Computed values

crystal  symmetry  functional  result
ZrHfGeS6  P3m1  rVV10  stiffness matrix element C33 41.19 GPa; stiffness matrix element C44 10.02 GPa; isotropic Poisson ratio (VRH) 0.252
Ag2MgGeTe4  I-4, tetragonal  GGA-PBEsol  stiffness matrix element C33 55.67 GPa; stiffness matrix element C44 18.36 GPa; isotropic Poisson ratio (VRH) 0.361; longitudinal acoustic velocity (polycrystalline average) 3.375 km s⁻¹; transverse wave speed c_T in a polycrystalline solid 1.572 km s⁻¹; Debye temperature from elastic constants 167.7 K
NbCoSi  P4/nmm, tetragonal  HSE06  stiffness matrix element C33 444.5 GPa; stiffness matrix element C44 123.0 GPa; isotropic Poisson ratio (VRH) 0.254; longitudinal acoustic velocity (polycrystalline average) 7.483 km s⁻¹; transverse wave speed c_T in a polycrystalline solid 4.298 km s⁻¹; Debye temperature from elastic constants 601.8 K
CdHgZn2Se4  P-42m, tetragonal  GGA-PBEsol  stiffness matrix element C33 76.59 GPa; stiffness matrix element C44 28.78 GPa; isotropic Poisson ratio (VRH) 0.342; longitudinal acoustic velocity (polycrystalline average) 3.693 km s⁻¹; transverse wave speed c_T in a polycrystalline solid 1.810 km s⁻¹; Debye temperature from elastic constants 206.3 K
Ba3PtAu2P3  R32, rhombohedral  GGA-PBEsol  stiffness matrix element C33 110.1 GPa; stiffness matrix element C44 30.92 GPa; isotropic Poisson ratio (VRH) 0.284; longitudinal acoustic velocity (polycrystalline average) 3.845 km s⁻¹; transverse wave speed c_T in a polycrystalline solid 2.113 km s⁻¹; Debye temperature from elastic constants 241.8 K
Pt3Hg2  P-3m1  GGA-PBEsol  stiffness matrix element C33 285.9 GPa; stiffness matrix element C44 30.49 GPa; isotropic Poisson ratio (VRH) 0.415; longitudinal acoustic velocity (polycrystalline average) 3.487 km s⁻¹; transverse wave speed c_T in a polycrystalline solid 1.331 km s⁻¹; Debye temperature from elastic constants 175.6 K
Ti4PtPd  P4/mmm, tetragonal  GGA-PBEsol  stiffness matrix element C33 214.3 GPa; stiffness matrix element C44 98.35 GPa; isotropic Poisson ratio (VRH) 0.302; longitudinal acoustic velocity (polycrystalline average) 5.509 km s⁻¹; transverse wave speed c_T in a polycrystalline solid 2.934 km s⁻¹; Debye temperature from elastic constants 391.1 K
VTiCN  P4/nmm, tetragonal  GGA-PBEsol  stiffness matrix element C33 610.2 GPa; stiffness matrix element C44 180.5 GPa; isotropic Poisson ratio (VRH) 0.217; longitudinal acoustic velocity (polycrystalline average) 10.14 km s⁻¹; transverse wave speed c_T in a polycrystalline solid 6.093 km s⁻¹; Debye temperature from elastic constants 963.0 K
NaTaN2  I-42d  GGA-PBEsol  stiffness matrix element C33 93.78 GPa; stiffness matrix element C44 45.46 GPa; isotropic Poisson ratio (VRH) 0.278; longitudinal acoustic velocity (polycrystalline average) 4.346 km s⁻¹; transverse wave speed c_T in a polycrystalline solid 2.412 km s⁻¹; Debye temperature from elastic constants 320.8 K
Mg3Y2Zr  P4/mmm, tetragonal  GGA-PBEsol  stiffness matrix element C33 56.73 GPa; stiffness matrix element C44 49.29 GPa; Drude plasma energy ħω_p averaged over directions 2.276 eV; ω_p (basal plane) 2.105 eV; Drude plasma energy ħω_p along the c axis 2.586 eV; directionally averaged resistivity–mean free path product 20.29 10⁻¹⁶ Ω m²
BaScHg2Al2  P-3m1  BEEF-vdW  stiffness matrix element C33 74.07 GPa; stiffness matrix element C44 26.48 GPa; isotropic Poisson ratio (VRH) 0.240; longitudinal acoustic velocity (polycrystalline average) 3.628 km s⁻¹; transverse wave speed c_T in a polycrystalline solid 2.122 km s⁻¹; Debye temperature from elastic constants 236.6 K
TaNb2AlB8  P6/mmm, hexagonal  GGA-PBEsol  stiffness matrix element C33 422.2 GPa; stiffness matrix element C44 122.4 GPa; isotropic Poisson ratio (VRH) 0.227; longitudinal acoustic velocity (polycrystalline average) 8.133 km s⁻¹; transverse wave speed c_T in a polycrystalline solid 4.832 km s⁻¹; Debye temperature from elastic constants 766.9 K
Sr3In2O5Se  P4/mmm, tetragonal  GGA-PBEsol  stiffness matrix element C33 94.51 GPa; stiffness matrix element C44 16.37 GPa; isotropic Poisson ratio (VRH) 0.359; longitudinal acoustic velocity (polycrystalline average) 4.583 km s⁻¹; transverse wave speed c_T in a polycrystalline solid 2.151 km s⁻¹; Debye temperature from elastic constants 279.4 K
Cs5CuO2Te  P4/mmm, tetragonal  GAM  stiffness matrix element C33 23.60 GPa; stiffness matrix element C44 5.41 GPa; isotropic Poisson ratio (VRH) 0.324; longitudinal acoustic velocity (polycrystalline average) 2.472 km s⁻¹; transverse wave speed c_T in a polycrystalline solid 1.262 km s⁻¹; Debye temperature from elastic constants 121.9 K
TiIrRuAl6  P4mm, tetragonal  GGA-PBEsol  stiffness matrix element C33 248.6 GPa; stiffness matrix element C44 56.97 GPa; isotropic Poisson ratio (VRH) 0.301; longitudinal acoustic velocity (polycrystalline average) 6.027 km s⁻¹; transverse wave speed c_T in a polycrystalline solid 3.215 km s⁻¹; Debye temperature from elastic constants 411.4 K
Ba2AgCu  P4/mmm  GGA-PBEsol  stiffness matrix element C33 45.79 GPa; stiffness matrix element C44 14.02 GPa; Drude plasma energy ħω_p averaged over directions 4.757 eV; ω_p (basal plane) 4.924 eV; Drude plasma energy ħω_p along the c axis 4.402 eV; directionally averaged resistivity–mean free path product 11.64 10⁻¹⁶ Ω m²
Zn5S2Se2Te  I-4m2, tetragonal  GGA-PBEsol  stiffness matrix element C33 87.98 GPa; stiffness matrix element C44 39.20 GPa; isotropic Poisson ratio (VRH) 0.307; longitudinal acoustic velocity (polycrystalline average) 4.551 km s⁻¹; transverse wave speed c_T in a polycrystalline solid 2.401 km s⁻¹; Debye temperature from elastic constants 284.9 K
Sc4AsS4  I4/m  GGA-PBEsol  stiffness matrix element C33 204.9 GPa; stiffness matrix element C44 41.99 GPa; isotropic Poisson ratio (VRH) 0.230; longitudinal acoustic velocity (polycrystalline average) 6.429 km s⁻¹; transverse wave speed c_T in a polycrystalline solid 3.808 km s⁻¹; Debye temperature from elastic constants 467.2 K
ScHf2B6  P6/mmm, hexagonal  GGA-PBEsol  stiffness matrix element C33 458.2 GPa; stiffness matrix element C44 256.4 GPa; isotropic Poisson ratio (VRH) 0.123; longitudinal acoustic velocity (polycrystalline average) 8.058 km s⁻¹; transverse wave speed c_T in a polycrystalline solid 5.284 km s⁻¹; Debye temperature from elastic constants 806.9 K
TiVInC  P63mc  GGA-PBEsol  stiffness matrix element C33 262.3 GPa; stiffness matrix element C44 104.8 GPa; isotropic Poisson ratio (VRH) 0.225; longitudinal acoustic velocity (polycrystalline average) 6.287 km s⁻¹; transverse wave speed c_T in a polycrystalline solid 3.747 km s⁻¹; Debye temperature from elastic constants 514.8 K
ScAu2AgGa2  P-3m1, trigonal  GGA-PBEsol  stiffness matrix element C33 129.9 GPa; stiffness matrix element C44 26.43 GPa; Drude plasma energy ħω_p averaged over directions 5.654 eV; ω_p (basal plane) 5.486 eV; Drude plasma energy ħω_p along the c axis 5.976 eV; directionally averaged resistivity–mean free path product 10.56 10⁻¹⁶ Ω m²
SrZn3Al  I4mm, tetragonal  GGA-PBEsol  stiffness matrix element C33 82.80 GPa; stiffness matrix element C44 31.36 GPa; Drude plasma energy ħω_p averaged over directions 5.997 eV; ω_p (basal plane) 5.920 eV; Drude plasma energy ħω_p along the c axis 6.148 eV; directionally averaged resistivity–mean free path product 10.98 10⁻¹⁶ Ω m²
Rb2TeBr4  I4/mmm, tetragonal  GGA-PBEsol  stiffness matrix element C33 15.52 GPa; stiffness matrix element C44 5.01 GPa; isotropic Poisson ratio (VRH) 0.256; longitudinal acoustic velocity (polycrystalline average) 2.130 km s⁻¹; transverse wave speed c_T in a polycrystalline solid 1.221 km s⁻¹; Debye temperature from elastic constants 119.9 K
IrB4  R-3m, rhombohedral  GGA-PBEsol  stiffness matrix element C33 775.9 GPa; stiffness matrix element C44 147.2 GPa; Drude plasma energy ħω_p averaged over directions 4.461 eV; ω_p (basal plane) 4.362 eV; Drude plasma energy ħω_p along the c axis 4.653 eV; directionally averaged resistivity–mean free path product 11.88 10⁻¹⁶ Ω m²